Computed values

compound; theory; remark; result
amorphous Al₂O₃/Zn₃Ti interface; r²SCAN; "a learned potential made the glass; this method failed a lab check: effective work function on HfO₂"; effective metal work function 3.79 eV
cubic TiC(100) on tetragonal CrO₂(110); r²SCAN+rVV10; -; "ideal work of separation 2.93 J/m²; closest atomic contact across the interface 1.40 Å; contact potential difference Φ(TiC) − Φ(CrO₂) -1.55 eV"
triclinic Ca₂V₂O₇(001)/tetragonal CuInS₂(110); r²SCAN+rVV10 with HSE06 band edges; -; "VBM of Ca₂V₂O₇ relative to CuInS₂ -3.17 eV; CBM of Ca₂V₂O₇ relative to CuInS₂ 0.151 eV"
tetragonal Cu₂ZnGeSe₄(001)/hexagonal MoSe₂(0001); r²SCAN+rVV10 with HSE06 band edges; -; "VBM of Cu₂ZnGeSe₄ relative to MoSe₂ 0.527 eV; CBM of Cu₂ZnGeSe₄ relative to MoSe₂ -0.0790 eV"